First-principles data

- Ti5ZnGa2 (space group I4/mmm): MACE-MPA-0 (machine-learned potential) (remark: without LO-TO splitting) highest phonon wavenumber at q = 0 (without LO–TO splitting) 223 cm-1
- monoclinic ordered In$_{0.2}$Ga$_{0.4}$Al$_{0.4}$Sb (space group Cm): DFT-PBEsol (remark: without LO-TO splitting) highest phonon wavenumber at q = 0 (without LO–TO splitting) 312 cm-1
- rhombohedral AsBa$_{3}$ (space group R$\bar{3}$m): DFT-PBEsol (remark: without LO-TO splitting) highest phonon wavenumber at q = 0 (without LO–TO splitting) 137 cm-1
- Co3AgCu3 (space group R3m): PET-OMat-S (machine-learned potential) (remark: without LO-TO splitting) highest phonon wavenumber at q = 0 (without LO–TO splitting) 268 cm-1
- rhombohedral Ca$_{4}$S$_{3}$ (space group R$\bar{3}$m): DFT-PBEsol (remark: without LO-TO splitting) highest phonon wavenumber at q = 0 (without LO–TO splitting) 286 cm-1
- tetragonal Co$_{4}$NbTi$_{5}$ (space group P4/mmm): DFT-PBEsol (remark: without LO-TO splitting) highest phonon wavenumber at q = 0 (without LO–TO splitting) 301 cm-1
- TiTa4W5 (space group P4/mmm): DFT-PBEsol (remark: without LO-TO splitting) highest phonon wavenumber at q = 0 (without LO–TO splitting) 278 cm-1
- orthorhombic BeHgS$_{2}$ (space group Pmn2$_{1}$): DFT-PBEsol (remark: without LO-TO splitting) highest phonon wavenumber at q = 0 (without LO–TO splitting) 561 cm-1